Computed values

- monoclinic CsAgS3 (C2/c, #15): r2SCAN+rVV10 density 4.12 g/cm³, energy above competing phases 30 meV/atom, cohesive energy 3.19 eV/atom
- orthorhombic La3GaSe2 (Fddd, #70): r2SCAN+rVV10 density 6.09 g/cm³, energy above competing phases 62 meV/atom, cohesive energy 5.23 eV/atom, states at Fermi level 0.41 per eV per atom
- cubic Ni3Sb (Pm-3m, #221): r²SCAN density 9.82 g/cm³, energy above competing phases 40 meV/atom, cohesive energy 4.21 eV/atom, states at Fermi level 0.83 per eV per atom
- tetragonal Cr4Al (I4/m, #87): r²SCAN density 5.92 g/cm³, energy above competing phases -21 meV/atom, cohesive energy 3.61 eV/atom